Calculated properties

Crystal & Case & Functional & Remark & C_Q (e²qQ/h) of ⁷¹Ga [MHz] \\
\hline
underdense amorphous InGaZnO$_{4}$ of density 5.24 g/cm³ & Ga atom (bonded to 4 O at 1.83 to 1.90 Å), quenched sample no. 8, free of defects & HSE06 on r2SCAN geometries & such values missed their lab check; a learned potential made the glass; the sign means little, as η is near 1 & -14.6 \\